First-principles data

zinc-blende GaAs (F-43m), S migration by the vacancy mechanism, path: the lowest for long-range travel, on As's site, paired with a vacancy of As, charge -2 | r2SCAN (remark: a rival form or path lies close; this method missed its lab check) | lowest eigenvalue of the saddle-point elastic dipole tensor relative to the orientation-averaged ground state (positive for lattice expansion) -22.0 eV | middle eigenvalue of ΔP = P_saddle − ⟨P_ground state⟩, with ⟨ ⟩ the average over orientations (positive for lattice expansion) 2.1 eV | largest eigenvalue of ΔP_ij = P_ij(saddle) − ⟨P_ij(ground state)⟩ averaged over orientations (positive for lattice expansion) 6.3 eV
cubic yttrium(III) oxide, interstitial vanadium diffusion, path: the lowest for long-range travel, charge +2 | r2SCAN (remark: the supercell may bias an open shell's anisotropy; not checked against measurements) | lowest eigenvalue of the saddle-point elastic dipole tensor relative to the orientation-averaged ground state (positive for lattice expansion) -3.4 eV | middle eigenvalue of ΔP = P_saddle − ⟨P_ground state⟩, with ⟨ ⟩ the average over orientations (positive for lattice expansion) 6.9 eV | largest eigenvalue of ΔP_ij = P_ij(saddle) − ⟨P_ij(ground state)⟩ averaged over orientations (positive for lattice expansion) 10.5 eV
fcc platinum, vacancy-assisted diffusion of substitutional Ni on Pt sites, path: the lowest for long-range travel | RPBE (remark: a rival form or path lies close; the same calculation in PBEsol missed its lab check) | lowest eigenvalue of the saddle-point elastic dipole tensor relative to the orientation-averaged ground state (positive for lattice expansion) 0.5 eV | middle eigenvalue of ΔP = P_saddle − ⟨P_ground state⟩, with ⟨ ⟩ the average over orientations (positive for lattice expansion) 1.6 eV | largest eigenvalue of ΔP_ij = P_ij(saddle) − ⟨P_ij(ground state)⟩ averaged over orientations (positive for lattice expansion) 7.7 eV
rocksalt zirconium mononitride (#225), vacancy-assisted diffusion of substitutional Sn on Zr sites, path: the lowest for long-range travel | PBEsol (remark: a rival form or path lies close; not checked against measurements) | lowest eigenvalue of the saddle-point elastic dipole tensor relative to the orientation-averaged ground state (positive for lattice expansion) 9.4 eV | middle eigenvalue of ΔP = P_saddle − ⟨P_ground state⟩, with ⟨ ⟩ the average over orientations (positive for lattice expansion) 13.0 eV | largest eigenvalue of ΔP_ij = P_ij(saddle) − ⟨P_ij(ground state)⟩ averaged over orientations (positive for lattice expansion) 29.0 eV
rutile GeO2 (P42/mnm), Co migration by the interstitial mechanism, path: the lowest for long-range travel along one line, charge +3 | r2SCAN (remark: a change of spin could lower the barrier; a rival form or path lies close; not checked against measurements) | lowest eigenvalue of the saddle-point elastic dipole tensor relative to the orientation-averaged ground state (positive for lattice expansion) -22.4 eV | middle eigenvalue of ΔP = P_saddle − ⟨P_ground state⟩, with ⟨ ⟩ the average over orientations (positive for lattice expansion) 5.6 eV | largest eigenvalue of ΔP_ij = P_ij(saddle) − ⟨P_ij(ground state)⟩ averaged over orientations (positive for lattice expansion) 33.3 eV
disilicon dinitride oxide (#36), Hf_i diffusion, path: the lowest for long-range travel along one line, charge +2 | PBEsol (remark: the supercell may bias an open shell's anisotropy; not checked against measurements) | lowest eigenvalue of the saddle-point elastic dipole tensor relative to the orientation-averaged ground state (positive for lattice expansion) -2.1 eV | middle eigenvalue of ΔP = P_saddle − ⟨P_ground state⟩, with ⟨ ⟩ the average over orientations (positive for lattice expansion) 4.2 eV | largest eigenvalue of ΔP_ij = P_ij(saddle) − ⟨P_ij(ground state)⟩ averaged over orientations (positive for lattice expansion) 7.4 eV
zincblende zinc(II) sulfide (#216), Be_i diffusion, path: the lowest for long-range travel, charge +2 | DD-r²SCAN (remark: not checked against measurements) | lowest eigenvalue of the saddle-point elastic dipole tensor relative to the orientation-averaged ground state (positive for lattice expansion) -2.0 eV | middle eigenvalue of ΔP = P_saddle − ⟨P_ground state⟩, with ⟨ ⟩ the average over orientations (positive for lattice expansion) -0.1 eV | largest eigenvalue of ΔP_ij = P_ij(saddle) − ⟨P_ij(ground state)⟩ averaged over orientations (positive for lattice expansion) 4.0 eV
c-boron nitride, Be_i diffusion, path: the lowest for long-range travel, charge +2 | HSE06 (remark: not checked against measurements) | lowest eigenvalue of the saddle-point elastic dipole tensor relative to the orientation-averaged ground state (positive for lattice expansion) -4.8 eV | middle eigenvalue of ΔP = P_saddle − ⟨P_ground state⟩, with ⟨ ⟩ the average over orientations (positive for lattice expansion) 5.7 eV | largest eigenvalue of ΔP_ij = P_ij(saddle) − ⟨P_ij(ground state)⟩ averaged over orientations (positive for lattice expansion) 5.7 eV